Formula	Symmetry	Case	Functional	Remark	Result
RbH2OF(0 1 0) slab	Pnma	4.1 Å thick	PBEsol	doubtful: the cells may differ in a second way, such as a distortion that only some of them made, so their differences needn't come from the stated change	CBM depth below vacuum 1.03 eV
MoTi4HfN6(1 0 0) slab	C2/m	13.6 Å thick	r²SCAN	-	calculated band gap 0.00 eV
β-GaS	P63/mmc	Ta substituting for Ga, 1 in 16	LDA	-	total magnetization of the cell 0.000 μ_B; largest on-site spin moment 0.000 μ_B
alpha-uranium trioxide(10-10) slab	P-3m1	13.0 Å thick	r²SCAN	-	ionisation energy 7.71 eV
Ga6Ni2Co	P-3m1	-	LDA	doubtful: it includes the strain energy of another functional's geometry	heat of formation -0.27 eV/atom
copper aluminum diselenide (CuAlSe2)	P42/m	(1 0 1)-oriented surface, 16.7 Å thick	HSE12	-	ionisation energy 6.78 eV
half-Heusler RhTiSb(1 1 0) slab	-	10.7 Å thick	r2SCAN+D3(BJ)-ATM	-	surface energy γ 1.90 J m⁻²
NbTi3Zr2N6	Pmm2	neutral v_N center (site 6 of 6), 48-atom host supercell	PBEsol	-	mean density of states in a window of roughly ±0.4 eV centred on EF 0.411 states/eV per atom
InCrS3	-	P substituting for S (next to 1 Cr and 2 In) in a sheet, 1 in 12	r²SCAN	doubtful	E_vac − EF 6.18 eV
Ga2Nb2Hf	P4/mbm	-	r2SCAN+SOC	-	atomic volume 17.4 Å³ per atom
Hf2SnS4Se2	Cm	neutral Hf vacancy (site 2 of 2), 27-atom cell, from the pure elements	LDA	doubtful: it includes the strain energy of another functional's geometry	E_form 6.55 eV
La2Fe2P2N	C2/m	(110) surface, 10.4 Å film	r²SCAN	-	E_vac − EF 2.06 eV
Ga5Sr	P6/mmm	-	PBEsol	-	mean density of states in a window of roughly ±0.2 eV centred on EF 0.425 states/eV per atom
SnWS2Te2	P1	Se_S center (site 1 of 4), 1 of 8 replaced	LDA	-	mean density of states in a window of roughly ±0.4 eV centred on EF 0.382 states/eV per atom
Ga2IrHf5	Fmmm	neutral Xe_i center, supercell size: 32 atoms, reference: pure elements	r2SCAN+SOC	doubtful: it includes the strain energy of another functional's geometry	E_form 7.92 eV
BiSrO2Br	P21/m	Sb_Bi center, 1 of 6 replaced	vdW-DF3-opt1	-	calculated largest gap near EF 3.277 eV; calculated E_gap (HOMO-LUMO) 3.277 eV
Zr3Hf3CN3	P1	Sn_Zr center (next to 2 C and 4 N), 1 of 9 replaced	r2SCAN+SOC	doubtful: it includes the strain energy of another functional's geometry	substitutional energy 5.81 eV
TaNi4Ga	C2/m	(010) surface, 3.9 Å film	r²SCAN	-	mean distance to the closest neighbouring atom 2.514 Å; separation of the film's two opposite outermost atomic planes 2.511 Å; minimum nearest-neighbour distance 2.510 Å
PbSi2C3	P3m1	neutral v_C center (site 3 of 6), supercell size: 36 atoms, reference: pure elements	r²SCAN	-	E_form -1.08 eV
InFe2Zr2	P4/mbm	Mo_Zr center, 1 of 12 replaced	PBEsol	-	lattice parameter a 7.077 Å; unit-cell edge length c 3.340 Å; mean dopant–neighbour distance over the 6 closest atoms 2.560 Å; lattice volume change on a per-atom basis -1.506 %
Nb3TaTi2(0 1 0) slab	P-1	16.0 Å thick	r²SCAN	-	mean distance to the closest neighbouring atom 2.730 Å; separation of the film's two opposite outermost atomic planes 14.51 Å; minimum nearest-neighbour distance 2.603 Å
MnPdS2	R-3m	(10-10) surface, 4.5 Å film	HSE06	doubtful: it includes the strain energy of another functional's geometry	surface energy γ 0.72 J m⁻²
Al2CuCo3(1 1 0) slab	P4mm	7.9 Å thick	r2SCAN+rVV10	-	mean density of states in a window of roughly ±0.2 eV centred on EF 0.661 states/eV per atom; spin polarisation in the vicinity of the Fermi level -52.92 %; largest on-site spin moment 1.836 μ_B
Zr15C10N2O3	Cm	near configuration	MACE-MPA-0 (machine-learned potential)	-	pairwise interaction energy ΔE_int (positive = repulsive) 0.255 eV
CaKAs	P4/nmm	neutral v_As center, 24-atom host supercell	DD-r2SCANH	-	calculated E_gap (HOMO-LUMO) 0.865 eV; total magnetization of the cell 1 μ_B; largest on-site spin moment 0.032 μ_B
Pt5S2Se3Te5	P3m1	Bi_Te center (site 4 of 5), 1 of 15 replaced	HISS	-	mean density of states in a window of roughly ±0.4 eV centred on EF 0.171 states/eV per atom
Ba2Au3InGa4	P-4m2	-	r²SCAN	-	lattice parameter a 4.626 Å; unit-cell edge length c 10.91 Å
In4CuMg	I4/mcm	neutral Cu_In center, supercell size: 24 atoms, reference: pure elements	r²SCAN	-	E_form 0.65 eV
ZnIr4Nb5	P4/mmm	-	BEEF-vdW	-	mean density of states in a window of roughly ±0.4 eV centred on EF 0.813 states/eV per atom
Al5Ga3N7P	P3m1	Si_Al center (site 2 of 5), 1 of 15 replaced	PBEsol	-	lattice parameter a 3.191 Å; unit-cell edge length c 21.25 Å; mean dopant–neighbour distance over the 4 closest atoms 1.805 Å; lattice volume change on a per-atom basis -0.391 %
NiCa4O6	R-3c	Pd_Ni center, 1 of 4 replaced	r²SCAN	-	calculated largest gap near EF 1.775 eV; calculated E_gap (HOMO-LUMO) 1.775 eV
MnTi6P2	P31m	Hf_Ti center (12-fold site), 1 of 18 replaced	r2SCAN+rVV10+SOC	doubtful: the cells may differ in a second way, such as a distortion that only some of them made, so their differences needn't come from the stated change	mean density of states in a window of roughly ±0.4 eV centred on EF 0.801 states/eV per atom